Relaxed structures from a DFT study of Rh at the Σ9 (114)[1-10] symmetric tilt grain boundary in bcc Mo

They can include metastable forms and reference structures, such as a clean host or a free molecule. Learned potentials proposed many of the starting structures, and made any amorphous part.

A slab (143 Mo and 1 Rh atoms), relaxed in r2SCAN with the first 20 atoms held:
144
Lattice="8.9117 0 0 0 9.4523 0 0 0 38.85" pbc="T T F"
Mo 3.34 0.533 18.124
Mo 7.796 0.533 18.124
Mo 1.112 5.259 18.124
Mo 5.568 5.259 18.124
Mo 3.34 3.082 18.81
Mo 7.796 3.082 18.81
Mo 1.112 7.808 18.81
Mo 5.568 7.808 18.81
Mo 1.112 3.729 20.151
Mo 5.568 3.729 20.151
Mo 3.34 8.455 20.151
Mo 7.796 8.455 20.151
Mo 1.112 1.107 20.379
Mo 5.568 1.107 20.379
Mo 3.34 5.833 20.379
Mo 7.796 5.833 20.379
Mo 3.34 3.213 21.536
Mo 7.796 3.213 21.536
Mo 1.112 7.939 21.536
Mo 5.568 7.939 21.536
Mo 1.111 1.047 6.497
Mo 5.567 1.047 6.497
Mo 3.339 5.773 6.497
Mo 7.795 5.773 6.497
Mo 1.11 3.506 7.136
Mo 5.566 3.506 7.136
Mo 3.338 8.232 7.136
Mo 7.793 8.232 7.136
Mo 3.338 1.493 7.759
Mo 7.794 1.493 7.759
Mo 1.11 6.219 7.759
Mo 5.566 6.219 7.759
Mo 3.339 4.134 8.454
Mo 7.795 4.134 8.454
Mo 1.111 8.86 8.454
Mo 5.567 8.86 8.454
Mo 1.111 2.073 9.287
Mo 5.567 2.073 9.287
Mo 3.339 6.799 9.287
Mo 7.795 6.799 9.287
Mo 1.11 4.68 10.005
Mo 5.566 4.68 10.005
Mo 3.338 9.406 10.005
Mo 7.794 9.406 10.005
Mo 3.339 2.568 10.75
Mo 7.795 2.568 10.75
Mo 1.111 7.294 10.75
Mo 5.567 7.294 10.75
Mo 1.111 0.453 11.474
Mo 5.567 0.453 11.474
Mo 3.339 5.179 11.474
Mo 7.795 5.179 11.474
Mo 1.111 3.087 12.248
Mo 5.567 3.087 12.248
Mo 3.339 7.813 12.248
Mo 7.795 7.813 12.248
Mo 3.339 0.989 12.961
Mo 7.795 0.988 12.961
Mo 1.111 5.715 12.961
Mo 5.567 5.715 12.961
Mo 3.339 3.627 13.724
Mo 7.795 3.627 13.724
Mo 1.111 8.353 13.724
Mo 5.567 8.353 13.724
Mo 1.112 1.515 14.447
Mo 5.567 1.515 14.448
Mo 3.34 6.241 14.447
Mo 7.795 6.241 14.448
Mo 1.112 4.14 15.204
Mo 5.568 4.14 15.204
Mo 3.34 8.866 15.204
Mo 7.796 8.866 15.204
Mo 3.341 2.018 15.926
Mo 7.796 2.018 15.926
Mo 1.112 6.745 15.926
Mo 5.569 6.745 15.926
Mo 3.341 4.675 16.702
Mo 7.797 4.676 16.703
Mo 1.113 9.402 16.703
Mo 5.569 9.401 16.703
Mo 1.113 2.556 17.425
Mo 5.569 2.556 17.425
Mo 3.341 7.282 17.424
Mo 7.797 7.282 17.424
Mo 3.34 0.648 22.167
Mo 7.796 0.648 22.165
Mo 1.114 5.372 22.168
Mo 5.567 5.372 22.168
Mo 1.113 2.684 22.932
Mo 5.569 2.684 22.932
Mo 3.341 7.41 22.929
Mo 7.797 7.409 22.93
Mo 1.113 0.083 23.629
Mo 5.568 0.083 23.628
Mo 3.341 4.809 23.633
Mo 7.796 4.809 23.631
Mo 3.339 2.154 24.424
Mo 7.795 2.152 24.423
Mo 1.111 6.879 24.421
Mo 5.567 6.88 24.421
Mo 1.108 4.275 25.135
Mo 5.57 4.275 25.134
Mo 3.339 9.004 25.133
Mo 7.795 9.006 25.13
Mo 1.111 1.648 25.885
Mo 5.566 1.648 25.885
Mo 3.338 6.369 25.878
Mo 7.794 6.375 25.883
Mo 3.338 3.75 26.605
Mo 7.794 3.755 26.596
Mo 1.112 8.484 26.597
Mo 5.564 8.484 26.596
Mo 3.338 1.113 27.398
Mo 7.794 1.116 27.389
Mo 1.111 5.839 27.383
Mo 5.565 5.839 27.383
Mo 1.121 3.224 28.11
Mo 5.554 3.224 28.109
Mo 3.337 7.952 28.099
Mo 7.793 7.956 28.101
Mo 3.337 5.333 28.844
Mo 7.792 5.336 28.839
Mo 1.107 0.621 28.857
Mo 5.567 0.621 28.856
Mo 3.337 2.734 29.599
Mo 7.794 2.727 29.559
Mo 1.103 7.458 29.559
Mo 5.572 7.459 29.558
Mo 7.793 0.058 30.4
Mo 1.111 4.805 30.397
Mo 5.563 4.804 30.395
Mo 3.338 9.437 30.355
Mo 1.037 2.161 31.098
Mo 5.639 2.161 31.098
Mo 3.338 6.879 31.081
Mo 7.793 6.906 31.088
Mo 7.792 4.213 31.709
Mo 3.337 4.301 31.716
Mo 1.152 8.932 31.704
Mo 5.522 8.931 31.704
Rh 3.337 1.753 32.215
Mo 1.106 6.42 32.34
Mo 5.567 6.424 32.339
Mo 7.792 1.753 32.362

A slab (144 Mo and 1 Rh atoms), relaxed in r2SCAN with the first 20 atoms held:
145
Lattice="8.9117 0 0 0 9.4523 0 0 0 38.85" pbc="T T F"
Mo 3.34 0.533 18.124
Mo 7.796 0.533 18.124
Mo 1.112 5.259 18.124
Mo 5.568 5.259 18.124
Mo 3.34 3.082 18.81
Mo 7.796 3.082 18.81
Mo 1.112 7.808 18.81
Mo 5.568 7.808 18.81
Mo 1.112 3.729 20.151
Mo 5.568 3.729 20.151
Mo 3.34 8.455 20.151
Mo 7.796 8.455 20.151
Mo 1.112 1.107 20.379
Mo 5.568 1.107 20.379
Mo 3.34 5.833 20.379
Mo 7.796 5.833 20.379
Mo 3.34 3.213 21.536
Mo 7.796 3.213 21.536
Mo 1.112 7.939 21.536
Mo 5.568 7.939 21.536
Rh 3.34 3.149 5.849
Mo 1.123 1.13 6.477
Mo 5.551 1.13 6.476
Mo 3.339 5.733 6.48
Mo 7.795 5.7 6.513
Mo 1.081 3.554 7.094
Mo 5.597 3.554 7.093
Mo 3.339 8.279 7.13
Mo 7.794 8.265 7.132
Mo 7.795 1.519 7.739
Mo 3.338 1.429 7.778
Mo 1.118 6.226 7.763
Mo 5.557 6.226 7.763
Mo 1.099 8.863 8.448
Mo 5.579 8.863 8.448
Mo 3.339 4.151 8.469
Mo 7.795 4.16 8.489
Mo 1.109 2.079 9.289
Mo 5.569 2.079 9.288
Mo 3.339 6.8 9.261
Mo 7.794 6.815 9.28
Mo 1.105 4.687 9.997
Mo 5.572 4.687 9.997
Mo 3.339 9.405 10.023
Mo 7.794 9.417 10
Mo 3.339 2.57 10.748
Mo 7.795 2.571 10.75
Mo 1.107 7.304 10.746
Mo 5.571 7.304 10.745
Mo 1.108 0.458 11.468
Mo 5.57 0.458 11.468
Mo 3.34 5.188 11.474
Mo 7.795 5.193 11.493
Mo 3.339 7.82 12.239
Mo 7.795 7.82 12.243
Mo 1.112 3.094 12.251
Mo 5.567 3.094 12.251
Mo 3.339 0.999 12.966
Mo 7.795 0.998 12.961
Mo 1.11 5.719 12.957
Mo 5.568 5.72 12.958
Mo 3.34 3.631 13.727
Mo 7.796 3.63 13.725
Mo 1.112 8.358 13.724
Mo 5.567 8.358 13.724
Mo 1.112 1.519 14.444
Mo 5.568 1.519 14.444
Mo 3.34 6.247 14.45
Mo 7.796 6.247 14.455
Mo 1.112 4.144 15.206
Mo 5.569 4.144 15.206
Mo 3.341 8.87 15.201
Mo 7.796 8.869 15.203
Mo 3.341 2.022 15.928
Mo 7.796 2.022 15.927
Mo 1.114 6.748 15.924
Mo 5.567 6.748 15.924
Mo 3.341 4.678 16.702
Mo 7.797 4.679 16.702
Mo 1.113 9.403 16.704
Mo 5.569 9.404 16.705
Mo 1.113 2.558 17.422
Mo 5.569 2.558 17.422
Mo 3.341 7.283 17.427
Mo 7.797 7.284 17.428
Mo 3.341 0.647 22.166
Mo 7.796 0.647 22.167
Mo 1.112 5.374 22.167
Mo 5.568 5.374 22.167
Mo 1.114 2.684 22.931
Mo 5.569 2.684 22.931
Mo 3.342 7.41 22.932
Mo 7.797 7.41 22.932
Mo 1.113 0.084 23.63
Mo 5.569 0.084 23.63
Mo 3.341 4.81 23.63
Mo 7.797 4.81 23.63
Mo 3.34 2.155 24.423
Mo 7.796 2.155 24.423
Mo 1.112 6.881 24.423
Mo 5.568 6.881 24.423
Mo 1.113 4.278 25.135
Mo 5.568 4.278 25.135
Mo 3.34 9.005 25.135
Mo 7.796 9.004 25.135
Mo 1.112 1.647 25.884
Mo 5.568 1.647 25.884
Mo 3.34 6.373 25.885
Mo 7.796 6.373 25.885
Mo 3.341 3.757 26.596
Mo 7.796 3.757 26.596
Mo 1.113 8.483 26.596
Mo 5.569 8.483 26.596
Mo 3.34 1.114 27.387
Mo 7.796 1.114 27.388
Mo 1.112 5.84 27.387
Mo 5.568 5.84 27.387
Mo 1.112 3.23 28.104
Mo 5.568 3.23 28.104
Mo 3.34 7.956 28.104
Mo 7.796 7.956 28.104
Mo 1.111 0.618 28.847
Mo 5.567 0.618 28.847
Mo 3.339 5.344 28.847
Mo 7.795 5.344 28.847
Mo 3.341 2.736 29.561
Mo 7.796 2.736 29.561
Mo 1.113 7.462 29.561
Mo 5.569 7.462 29.561
Mo 3.341 0.07 30.401
Mo 7.796 0.07 30.401
Mo 1.113 4.796 30.401
Mo 5.569 4.796 30.401
Mo 1.113 2.156 31.093
Mo 5.568 2.156 31.093
Mo 3.34 6.882 31.093
Mo 7.796 6.882 31.093
Mo 3.339 4.173 31.712
Mo 7.795 4.173 31.712
Mo 1.111 8.899 31.712
Mo 5.567 8.899 31.712
Mo 3.341 1.715 32.356
Mo 7.796 1.715 32.356
Mo 1.113 6.441 32.356
Mo 5.569 6.441 32.356

A slab (143 Mo and 1 Rh atoms), relaxed in r2SCAN with the first 20 atoms held:
144
Lattice="8.9117 0 0 0 9.4523 0 0 0 38.85" pbc="T T F"
Mo 3.34 0.533 18.124
Mo 7.796 0.533 18.124
Mo 1.112 5.259 18.124
Mo 5.568 5.259 18.124
Mo 3.34 3.082 18.81
Mo 7.796 3.082 18.81
Mo 1.112 7.808 18.81
Mo 5.568 7.808 18.81
Mo 1.112 3.729 20.151
Mo 5.568 3.729 20.151
Mo 3.34 8.455 20.151
Mo 7.796 8.455 20.151
Mo 1.112 1.107 20.379
Mo 5.568 1.107 20.379
Mo 3.34 5.833 20.379
Mo 7.796 5.833 20.379
Mo 3.34 3.213 21.536
Mo 7.796 3.213 21.536
Mo 1.112 7.939 21.536
Mo 5.568 7.939 21.536
Mo 1.111 1.05 6.496
Mo 5.567 1.05 6.496
Mo 3.34 5.777 6.496
Mo 7.795 5.777 6.496
Mo 1.11 3.509 7.135
Mo 5.566 3.509 7.135
Mo 3.338 8.235 7.135
Mo 7.794 8.236 7.135
Mo 3.338 1.496 7.758
Mo 7.794 1.496 7.758
Mo 1.11 6.222 7.758
Mo 5.566 6.222 7.758
Mo 3.339 4.137 8.453
Mo 7.795 4.137 8.453
Mo 1.111 8.863 8.453
Mo 5.567 8.863 8.453
Mo 1.111 2.076 9.286
Mo 5.567 2.076 9.286
Mo 3.339 6.802 9.286
Mo 7.795 6.802 9.286
Mo 1.11 4.683 10.005
Mo 5.566 4.683 10.005
Mo 3.338 9.409 10.005
Mo 7.794 9.409 10.005
Mo 3.339 2.57 10.749
Mo 7.795 2.57 10.749
Mo 1.111 7.296 10.749
Mo 5.567 7.296 10.749
Mo 1.111 0.455 11.473
Mo 5.567 0.455 11.473
Mo 3.339 5.182 11.473
Mo 7.795 5.181 11.473
Mo 1.111 3.089 12.247
Mo 5.567 3.089 12.247
Mo 3.339 7.815 12.247
Mo 7.795 7.815 12.247
Mo 3.339 0.99 12.96
Mo 7.795 0.99 12.96
Mo 1.111 5.716 12.96
Mo 5.567 5.716 12.96
Mo 3.339 3.628 13.723
Mo 7.795 3.628 13.723
Mo 1.111 8.354 13.723
Mo 5.567 8.354 13.723
Mo 1.111 1.516 14.447
Mo 5.568 1.516 14.447
Mo 3.34 6.243 14.447
Mo 7.795 6.243 14.447
Mo 1.112 4.141 15.204
Mo 5.568 4.141 15.204
Mo 3.34 8.867 15.204
Mo 7.796 8.867 15.204
Mo 3.341 2.019 15.926
Mo 7.796 2.019 15.925
Mo 1.113 6.745 15.926
Mo 5.569 6.745 15.926
Mo 3.341 4.676 16.702
Mo 7.797 4.676 16.703
Mo 1.113 9.402 16.703
Mo 5.569 9.402 16.703
Mo 1.113 2.556 17.424
Mo 5.569 2.556 17.424
Mo 3.341 7.282 17.423
Mo 7.797 7.282 17.424
Mo 3.34 0.646 22.169
Mo 7.796 0.649 22.166
Mo 1.113 5.373 22.165
Mo 5.566 5.373 22.165
Mo 1.114 2.684 22.932
Mo 5.567 2.684 22.932
Mo 3.341 7.408 22.933
Mo 7.796 7.407 22.934
Mo 1.112 0.083 23.626
Mo 5.568 0.083 23.626
Mo 3.34 4.808 23.633
Mo 7.796 4.809 23.63
Mo 3.339 2.155 24.42
Mo 7.795 2.155 24.421
Mo 1.112 6.879 24.425
Mo 5.566 6.879 24.425
Mo 1.11 4.279 25.133
Mo 5.568 4.279 25.133
Mo 3.338 9.004 25.138
Mo 7.795 9.003 25.13
Mo 1.111 1.649 25.886
Mo 5.566 1.65 25.885
Mo 3.338 6.373 25.888
Mo 7.794 6.368 25.898
Mo 3.338 3.757 26.605
Mo 7.794 3.759 26.6
Mo 1.112 8.482 26.591
Mo 5.565 8.482 26.591
Mo 3.338 1.116 27.384
Mo 7.794 1.109 27.369
Mo 1.109 5.836 27.397
Mo 5.567 5.837 27.397
Mo 1.101 3.232 28.109
Mo 5.574 3.233 28.109
Mo 7.794 7.946 28.105
Mo 3.338 7.953 28.114
Mo 1.119 0.62 28.845
Mo 5.555 0.621 28.845
Mo 3.337 5.348 28.851
Mo 7.792 5.321 28.874
Mo 7.793 2.698 29.546
Mo 3.337 2.739 29.573
Mo 1.112 7.463 29.564
Mo 5.563 7.463 29.564
Mo 3.337 0.087 30.401
Mo 7.794 0.07 30.35
Mo 1.133 4.835 30.408
Mo 5.542 4.836 30.408
Mo 1.075 2.162 31.081
Mo 5.599 2.162 31.081
Mo 3.337 6.902 31.127
Mo 7.794 6.914 31.089
Rh 7.792 4.186 31.646
Mo 3.337 4.173 31.678
Mo 1.078 8.945 31.727
Mo 5.594 8.945 31.726
Mo 7.791 1.467 32.345
Mo 3.335 1.679 32.338
Mo 1.07 6.438 32.344
Mo 5.603 6.44 32.345

A slab (143 Mo and 1 Rh atoms), relaxed in r2SCAN with the first 20 atoms held:
144
Lattice="8.9117 0 0 0 9.4523 0 0 0 38.85" pbc="T T F"
Mo 3.34 0.533 18.124
Mo 7.796 0.533 18.124
Mo 1.112 5.259 18.124
Mo 5.568 5.259 18.124
Mo 3.34 3.082 18.81
Mo 7.796 3.082 18.81
Mo 1.112 7.808 18.81
Mo 5.568 7.808 18.81
Mo 1.112 3.729 20.151
Mo 5.568 3.729 20.151
Mo 3.34 8.455 20.151
Mo 7.796 8.455 20.151
Mo 1.112 1.107 20.379
Mo 5.568 1.107 20.379
Mo 3.34 5.833 20.379
Mo 7.796 5.833 20.379
Mo 3.34 3.213 21.536
Mo 7.796 3.213 21.536
Mo 1.112 7.939 21.536
Mo 5.568 7.939 21.536
Mo 5.566 1.087 6.489
Mo 3.343 5.769 6.513
Mo 7.79 5.765 6.512
Rh 1.109 1.088 6.636
Mo 1.111 3.637 7.137
Mo 5.567 3.55 7.14
Mo 3.296 8.271 7.146
Mo 7.838 8.272 7.146
Mo 3.415 1.505 7.755
Mo 7.719 1.505 7.754
Mo 1.112 6.224 7.771
Mo 5.567 6.25 7.764
Mo 3.337 4.149 8.459
Mo 7.798 4.149 8.457
Mo 1.112 8.781 8.501
Mo 5.567 8.853 8.455
Mo 1.111 2.077 9.248
Mo 5.567 2.069 9.289
Mo 3.346 6.8 9.292
Mo 7.789 6.8 9.291
Mo 1.111 4.675 10.01
Mo 5.566 4.678 10.013
Mo 3.34 9.415 9.996
Mo 7.792 9.415 9.996
Mo 3.328 2.567 10.745
Mo 7.806 2.567 10.744
Mo 1.111 7.295 10.754
Mo 5.567 7.298 10.753
Mo 1.111 0.457 11.464
Mo 5.567 0.459 11.472
Mo 3.338 5.183 11.479
Mo 7.796 5.183 11.479
Mo 1.111 3.084 12.238
Mo 5.567 3.089 12.247
Mo 3.338 7.818 12.248
Mo 7.797 7.818 12.247
Mo 3.339 0.993 12.96
Mo 7.796 0.993 12.961
Mo 1.111 5.713 12.968
Mo 5.567 5.721 12.963
Mo 3.343 3.627 13.725
Mo 7.792 3.627 13.725
Mo 1.112 8.354 13.725
Mo 5.568 8.358 13.729
Mo 1.112 1.517 14.446
Mo 5.568 1.515 14.447
Mo 3.34 6.243 14.45
Mo 7.795 6.242 14.45
Mo 1.113 4.141 15.202
Mo 5.569 4.14 15.203
Mo 3.34 8.868 15.205
Mo 7.797 8.867 15.205
Mo 3.34 2.02 15.925
Mo 7.797 2.02 15.926
Mo 1.113 6.747 15.928
Mo 5.569 6.744 15.928
Mo 3.34 4.676 16.703
Mo 7.799 4.676 16.703
Mo 1.113 9.403 16.702
Mo 5.569 9.403 16.705
Mo 1.113 2.555 17.426
Mo 5.569 2.557 17.422
Mo 3.341 7.282 17.425
Mo 7.798 7.282 17.425
Mo 3.341 0.647 22.166
Mo 7.796 0.647 22.166
Mo 1.112 5.374 22.167
Mo 5.568 5.373 22.167
Mo 1.113 2.684 22.931
Mo 5.569 2.684 22.931
Mo 3.341 7.41 22.931
Mo 7.797 7.41 22.931
Mo 1.113 0.084 23.63
Mo 5.569 0.084 23.63
Mo 3.341 4.81 23.63
Mo 7.797 4.81 23.63
Mo 3.34 2.155 24.423
Mo 7.796 2.155 24.423
Mo 1.112 6.881 24.423
Mo 5.568 6.881 24.423
Mo 1.112 4.279 25.135
Mo 5.568 4.279 25.135
Mo 3.34 9.005 25.135
Mo 7.796 9.005 25.135
Mo 1.112 1.647 25.884
Mo 5.568 1.647 25.885
Mo 3.34 6.373 25.885
Mo 7.796 6.373 25.885
Mo 3.34 3.757 26.596
Mo 7.796 3.757 26.596
Mo 1.112 8.483 26.596
Mo 5.568 8.483 26.596
Mo 3.34 1.115 27.387
Mo 7.796 1.115 27.388
Mo 1.112 5.841 27.388
Mo 5.568 5.841 27.388
Mo 1.111 3.231 28.104
Mo 5.567 3.231 28.104
Mo 3.339 7.957 28.104
Mo 7.795 7.957 28.104
Mo 1.111 0.619 28.847
Mo 5.567 0.619 28.847
Mo 3.339 5.345 28.847
Mo 7.794 5.345 28.847
Mo 3.34 2.737 29.561
Mo 7.796 2.737 29.561
Mo 1.112 7.463 29.561
Mo 5.568 7.463 29.561
Mo 3.34 0.071 30.401
Mo 7.796 0.071 30.401
Mo 1.112 4.798 30.401
Mo 5.568 4.798 30.401
Mo 1.112 2.157 31.093
Mo 5.568 2.157 31.093
Mo 3.34 6.883 31.093
Mo 7.795 6.883 31.093
Mo 3.339 4.175 31.712
Mo 7.795 4.175 31.712
Mo 1.111 8.901 31.712
Mo 5.567 8.901 31.712
Mo 3.34 1.716 32.355
Mo 7.796 1.716 32.355
Mo 1.112 6.442 32.355
Mo 5.568 6.442 32.355
